Simulation summary

When the aqueous oxidation of the Si-H bond of Si(SiH3)(CH3)(OH)-H (a cluster model of silicon with carbon) by peracetic acid (3 more waters included explicitly, 1 mol dm⁻³ etchant, oxidation proceeds stepwise) is calculated with ωB97M-V/SMD//B3LYP-D4 (remark: this method missed its lab check; the change with temperature is unreliable), the log10 of the Eyring rate constant per bond (s⁻¹) at 80 °C and 1 M etchant is -4.8.
We ran r2SCAN+rVV10 on an N atom (in C2H6N; bonded to 2 C, and to Al of the surface) of reacted Sn(NMe2)4 (split into C4H12N2Sn (on Al and N), C2H6N (on Al and N) and C2H6N (on Al)) on clean (10-10) surface of AlN (θ = 0.59 nm⁻²) (remark: other products may be lower) and found that its shortest N–C bond length is 1.45 Å, its d_max(N–C) is 1.46 Å, its N–Al bond length to the surface is 1.87 Å and its vertical distance above the highest heavy atom of the adsorbate-free surface is 1.9 Å.
When CH3O(a) → CH3(a) + O(a) on the Al-terminated (10-11) face of Ni2Al3 is calculated with optB88-vdW//rev-vdW-DF2 (remark: not checked against measurements), the reaction energy with each species adsorbed separately is -1.63 eV.
We ran HSE on Co on Ga's site in wurtzite GaN (P63mc) (charge +1, spin 5/2, about C3v symmetry, nucleus: Co with 4 N at 1.90 to 1.91 Å, part of the defect and with the most spin) (remark: transition-metal guests' couplings missed their lab check; the orbital term is left out, and may be large) and found that its smallest-magnitude principal value of the ⁵⁹Co hyperfine tensor is -140 MHz, its ⁵⁹Co HFC principal value A_ii of intermediate magnitude is -142 MHz, its principal value of A(⁵⁹Co) with the largest absolute value is -142 MHz and its cobalt-59 Fermi contact coupling due to core polarisation is -155 MHz.
When a Ta dopant on a Ga site (Ta_Ga) in β-Ga2O3 (C2/m) (charge +1, spin 1/2, on the Ga site with 6 O at a mean 2.00 Å, about Cs symmetry, nucleus: Ga with 4 O at 1.82 to 1.90 Å, 3.38 Å from the atom with the most spin) is calculated with HSE (remark: sensitive to the k-mesh; the isotropic part lacks core polarization), the A_iso(⁶⁹Ga) is 11.4 MHz and the axial hyperfine coupling constant b of ⁶⁹Ga (with A∥ = a + 2b) is 0.59 MHz.
We ran HSE06 on r2SCAN geometries on an O atom (bonded to 1 Ga and 2 Zn at 1.82 to 1.95 Å) in amorphous GaZnO_x (Ga/Zn = 2/1) (non-defective cell, melt-quench realization 8) (remark: such values missed their lab check; a learned potential made the glass) and found that its ¹⁷O C_Q is 5.10 MHz.
When a Nb dopant on a Zn site (Nb_Zn) in sphalerite (ZnS) is calculated with DD-RSH-CAM, the no-phonon line energy for electron trapping by the defect in charge state +2 is 3.05 eV, the reorganization energy for electron capture by the q = +2 defect is 0.39 eV, the average phonon energy ⟨ħω⟩ for electron trapping at a defect of charge +2 is 38 meV, the lower limit of the Huang-Rhys parameter for electron capture at q = +2 is 10.2, the classical electron capture barrier for charge state +2 is 4.54 eV and the luminescence band maximum for radiative capture of an electron by the defect with charge +2 is 2.66 eV.
We ran RPBE//rev-vdW-DF2 on the reaction Co(acac)2* → Co(CH3C(O)CHC(CH2)O)(acac)* + H* on Si-terminated CoSi2(111) precovered with 2.7 acac per nm² (1.49 nm² cell, acac: acetylacetonate) (remark: an adsorbed state may be short-lived; the barrier may be far too high, as the path may not begin at the reactant's lowest pose; the surface itself rearranges; the layer rearranges into a higher form than its reference, and a lower one may exist; the search may have missed a lower arrangement of the layer; the reactant is unbound in this method, so this means little) and found that its transition-state energy relative to the adsorbed reactant is 2.63 eV.
When the elementary step SiH2Cl2* → SiHCl2* + H* on the Si termination of tetragonal WSi2(112) at 8.0 nm⁻² Cl precoverage (supercell area of 1.24 nm²) is calculated with rev-vdW-DF2 (remark: the layer has a lower arrangement that the search missed; the surface itself rearranges; counts from the reactant's rearranged layer; the top may be too high, as its layer is in a higher form than the reactant's; may include a further rebuilding of the surface), the stretched Si-H bond length in the TS geometry (bond breaking) is 1.85 Å, the ν_imag of the transition state (magnitude, slab frozen) is 136 1/cm, the net Bader charge on the adsorbate in the activated complex is -0.32 e and the ZPE correction to E_a,fwd is -0.05 eV.
We ran PBEsol ΔSCF on r2SCAN+rVV10 geometries on a Si atom (bonded to 2 H and 2 N, and to 2 Ru of the surface) of intact adsorbed SiH2(NHtBu)2 on ruthenium (0001) bearing a complete H adlayer in the fcc positions (θ = 0.63 nm⁻²) (remark: not checked against measurements; at best metastable, as a reacted form is lower) and found that its core-level Si 2p3/2 binding-energy shift (relative to Si bonded to 2 H and 2 N in gaseous SiH2(NHtBu)2, after adding the adsorbate-free surface's work function) is -0.50 eV.
We ran GGA-PBEsol on the solute Sn on the (111) surface of Ir (Fm-3m) (unreconstructed, with the B step (close-packed, with a triangular microfacet), on the vicinal (332) surface with terraces 12.5 Å wide, one Sn per 8.1 Å of step, with Sn attached to the step as an adatom) and found that its vertical distance above the unrelaxed step edge is 0.06 Å, its lateral distance from the unrelaxed step edge (positive towards the lower terrace) is 2.30 Å and its minimum Sn-Ir distance is 2.74 Å.
We ran LAK on r2SCAN geometries on an H atom (neighbours Zn at 1.80 Å (which has 3 O), In at 1.91 Å (4 O); nearest O at 3.01 and 3.05 Å) at an O vacancy holding one H (charge +1; as H on metal; the missing O was bonded to 1 In and 3 Zn; nearest metals In at 2.0 Å, Zn at 2.1 Å, Zn at 2.3 Å, Zn at 3.1 Å and Zn at 3.2 Å) in amorphous InZnO_x (In/Zn = 1/5) (remark: such values missed their lab check, which had only other elements; a learned potential made the glass) and found that its ²H C_Q is 0.035 MHz and its EFG asymmetry parameter η is 0.84.
When a Ga atom (bonded to 4 O; 3.46 Å from the defect) at interstitial H (charge -1; as H on metal; nearest metals In at 1.8 Å, Ga at 1.9 Å, Ga at 2.7 Å, Ga at 3.2 Å and In at 3.2 Å) in non-crystalline In–Ga–Zn oxide with [In]:[Ga]:[Zn] = 2:1:1 is calculated with r²SCAN (remark: not checked against measurements; a learned potential made the glass; the structure isn't a minimum in HSE06; usually not the lowest form at this charge; includes a lasting rearrangement of the glass; without the cell's charged background, about 0.2 eV higher per unit of positive charge; with the core hole its sign may differ), the initial-state Ga 1s core-level binding energy shift relative to the Ga average in the defect-free film is -0.42 eV and the initial-state chemical shift of the Ga 1s XPS binding energy from the same atom's defect-free value is 0.05 eV.
We ran HSE on an O vacancy near the interface of SiO2 on Si0.75Ge0.25(001) strained to Si (0.4 Å into the amorphous SiO2 from interface 1, at a site bonded to 2 Si) (remark: one site in one model) and found that its total spin magnetisation in charge state 0 is 0.00 μ_B and its shortest Si···Si separation across the vacancy, charge state 0 is 4.02 Å.
We ran r2SCAN+rVV10 on the Pt/o-ZrO2/Pt stack in short circuit ((001)-oriented Pca2_1 film, (111)-oriented metal) (8 cation layers thick, fcc Pt strained to match the film, abrupt interfaces, single domain, polarization referenced to cubic fluorite) (remark: the same calculation in HSE06 missed its lab check; the electrode is strained by up to 5.3%; an electrode reconstructed) and found that its φ_Bp at the interface where P points from the film into the electrode is 1.48 eV.
We ran DD-PBE0 on HSE06 geometries on C on O's site next to Si on Hf's site in HfO2 (Pca21) (charge +1, spin 1/2, on the O site with 4 Hf at a mean 2.18 Å, about C1 symmetry, nucleus: Si with 3 O at 1.66 to 1.68 Å and 1 C at 1.85 Å, part of the defect, 1.85 Å from the atom with the most spin) (remark: the electron may be partly the host's own; the isotropic part lacks core polarization) and found that its ²⁹Si isotropic hyperfine coupling constant is 35.0 MHz and its ²⁹Si dipolar hyperfine coupling T (A∥ = a_iso + 2T) is -2.86 MHz.
We ran rev-vdW-DF2 on the reaction CH2CH(CH2)O* + O* → CH2CH(CH)O* + OH* on Pt(111) and found that its stretched C-H bond length in the TS geometry (bond breaking) is 1.36 Å, its TS H···O distance (bond formation) is 1.23 Å, its ν_imag of the transition state (magnitude, slab frozen) is 1384 1/cm, its net Bader charge on the adsorbate in the activated complex is -0.83 e and its ZPE correction to E_a,fwd is -0.17 eV.
When a single interstitial Nb atom in a-Ti38B25N37 (largest interstitial voids as initial sites, relaxed, arithmetic mean over sites) is calculated with r²SCAN (remark: a learned potential made the glass), the Bader effective charge of Nb at its stable site, positive for electron loss is 1.43 e, the volume enclosed by the zero-flux surfaces around Nb at its equilibrium site is 13.0 Å3, the local magnetic moment of Nb in the relaxed position is 0 μ_B and the equilibrium distance between Nb and the closest atom is 2.09 Å.
We ran r2SCAN + T-matrix and Boltzmann transport on a C dopant on an O site (C_O) in rutile SnO2 (charge state -1, 1 unpaired electron, free-carrier scattering neglected, directionally averaged) (remark: this method missed its lab check on dopants that give free carriers; the defect's scattering is probably a little low; leaves out scattering by the defect's spin or reorientation) and found that its lattice contribution to the thermal conductivity at 300 K with 1 × 10¹⁷ defects per cm³ is 47.1 W/m-K, its 300 K lattice thermal conductivity at a defect density of 1E18 cm-3 is 47.1 W/m-K, its lattice heat conductivity for 1 × 10¹⁹ defects per cubic centimeter at 300 K is 46.6 W/m-K, its lattice thermal conductivity at 300 K for a defect concentration of 1 × 10²⁰ cm⁻³ is 42.6 W/m-K and its lattice thermal conductivity at 300 K for a defect concentration of 1 × 10²¹ cm⁻³ is 27.5 W/m-K.
We ran harmonic transition-state theory on r2SCAN+rVV10//rev-vdW-DF2 on the reaction HfH(NH2)CpCl2* → HfH(NH2)CpCl* + Cl* on Hf/N-terminated HfN(100) (remark: the same calculation in rev-vdW-DF2 missed its lab check on barriers) and found that its log10(k_f/s⁻¹) at 200 °C is 9.4, its log10(k_f/s⁻¹) at 300 °C is 9.9, its log10(k_f/s⁻¹) at 400 °C is 10.3 and its log10 of the site-normalized backward rate constant in s⁻¹ at unit coverages, 300 °C is 5.4.
When P on Si's site near the interface of nitrided SiO2 on the polar faces of 4H-SiC (4H-SiC (0001) Si-face/SiO2 after nitridation, interface 1, 3.3 Å into the 4H-SiC) is calculated with HISS (remark: one site in one model; the same calculation in HSE06 missed its lab check), the E_t − E_v (+1/-1), 4H-SiC is 3.48 eV.
When an Ag dopant on a Zr site (Ag_Zr) in m-ZrO2 (total magnetic moment 0 μB for q = -1 and 1 μB for q = -2) is calculated with r²SCAN (remark: such values missed their lab check), the reorganisation energy λ for q = -1, starting at the q = -2 equilibrium geometry is 0.96 eV, the Huang–Rhys S of the final charge state -1 after a vertical transition at the geometry of charge state -2 is 27, the effective harmonic phonon energy of the q = -1 potential energy curve in the -1/-2 configuration coordinate diagram is 29 meV, the reorganisation energy λ for q = -2, starting at the q = -1 equilibrium geometry is 1.06 eV, the Huang–Rhys S of the final charge state -2 after a vertical transition at the geometry of charge state -1 is 33 and the effective harmonic phonon energy of the q = -2 potential energy curve in the -1/-2 configuration coordinate diagram is 27 meV.
When Al(CH3)2 adsorbed on Al/Ir-terminated IrAl(110) precovered with 7.8 Cl per nm² (1.02 nm² cell) is calculated with rev-vdW-DF2, the net Bader charge of the adsorbate is 0.86 e, the ΔWF on adsorption is -0.15 eV and the largest harmonic frequency of the adsorbed species is 3020 1/cm.
We ran r2SCAN+rVV10//rev-vdW-DF2 on the reaction Co(tmeda)Cl2* → Co(tmeda)Cl* + Cl* on Co/Si-terminated CoSi(100) precovered with 2.6 N(CH3)2 per nm² (1.56 nm² cell, tmeda: tetramethylethylenediamine) (remark: the same calculation in rev-vdW-DF2 missed its lab check on clean surfaces' barriers; the energy of spin polarization is rev-vdW-DF2's; no saddle was found on the path; the slab's lower magnetic state isn't used) and found that its coverage-induced shift of the proposed path's energy maximum (vs. clean surface, gas-phase reference) is 1.66 eV.
We ran r2SCAN+rVV10 on wurtzite AlN with Ca on 8.33% of the cation sites and Ti on 8.33% of the cation sites ((0001) film at -3% biaxial strain, one quasi-random Al40Ca4Ti4N48 cell, uniform polarization reversal through the layered hexagonal structure) (remark: not checked against measurements) and found that its polarization reversal barrier is 613.7 meV per formula unit, its energy difference between the reversed and initial states at fixed dopant positions is 14.0 meV per formula unit and its c-axis spontaneous polarization, half the polarization change on switching is 141.8 μC/cm².
We ran HSE on Al on Hf's site next to Ti on Hf's site in HfZrO4 (Pc) (polar orthorhombic phase, Hf and Zr in alternate (001) planes, charge -2, spin 1/2, about C1 symmetry, nucleus: Zr with 7 O at 2.05 to 2.24 Å, 3.39 Å from the atom with the most spin) (remark: not checked against measurements) and found that its ⁹¹Zr nuclear quadrupole coupling constant (NQCC) is 15.8 MHz and its EFG asymmetry parameter η is 0.73.
When the reaction O-H* + SiH3(NiPr2) → O-SiH3* + HNiPr2 (first ligand exchange) on Si(111), with one OH on each top Si atom (cell area 1.15 nm²) is calculated with HSE06-D3(BJ)//r2SCAN+rVV10 (remark: r2SCAN+rVV10 missed its lab check on barriers), the barrier height ΔE‡ referenced to the adsorbed reactant state is 0.39 eV, the ΔE‡ relative to separated reactants is -0.17 eV, the reverse energy barrier from the product state before desorption is 0.96 eV and the effective activation barrier E_eff (maximum height of any state above any preceding state, desorption included) is 0.39 eV.
We ran r2SCAN+rVV10 on one Na atom adsorbed on the (111) face of TiN terminated by NH in place of every atom of the next N plane (remark: this method missed its lab check on metal adatoms; an idealized termination) and found that its adatom adsorption energy E_ads (gas-phase atom as zero, negative if bound) is -1.234 eV.
When an In atom (bonded to 6 O; 3.98 Å from the defect) at an O vacancy holding two H (charge +2; as one H on metal and a hydroxyl; the missing O was bonded to 2 In and 1 Ga; nearest metals Ga at 1.7 Å, In at 2.3 Å, In at 2.9 Å, In at 3.3 Å and Zn at 3.4 Å) in non-crystalline In–Ga–Zn oxide with [In]:[Ga]:[Zn] = 3:1:1 is calculated with HSE06 on r2SCAN geometries (remark: such values missed their lab check, which had only other elements; a learned potential made the glass; includes a lasting rearrangement of the glass), the indium-115 quadrupolar coupling C_Q is 185 MHz.
When InP (F-43m) with Ca on 6.25% of the In sites (1.2×10²¹ cm⁻³) (periodic array of neutral dopants, at the undoped r2SCAN+rVV10 lattice, no spin-orbit coupling) is calculated with LAK on r2SCAN geometries (remark: not checked against measurements), the hole–dopant scattering potential (rms matrix element × cell volume) for states 0.76 Å⁻¹ apart and 0.25 eV from the band edge is 42 eV Å³.
When F in an interstitial position (F_i) in Zr (P63/mmc) (most stable position, F coordination: 6 Zr, F source: F2(g)) is calculated with PBEsol on rescaled r2SCAN geometries (remark: not checked against measurements), the heat of solution without zero-point correction is -3.76 eV and the E_sol incl. r2SCAN ZPE is -3.74 eV.
We ran r2SCAN-D4/SMD//B3LYP-D4 on hydrolysis of the Ge–O bond in the SiGe cluster model GeH2(SiH3)-OH by H2O in aqueous solution (pure water, 3 explicit water molecules added, via the associative pathway) (remark: this method missed its lab check) and found that its effective activation Gibbs energy at 25 °C (maximum rise above the lowest preceding minimum, reactants included) is 90.7 kJ/mol and its log₁₀(k_TST/s⁻¹) per bond (pure H₂O, 25 °C) is -3.1.